Within r²SCAN+D3(BJ)-ATM, the (110) surface of Ba4PtAg2 [C2/m] (4.5 Å film) is found to have a computed band gap Eg of 0.00 eV.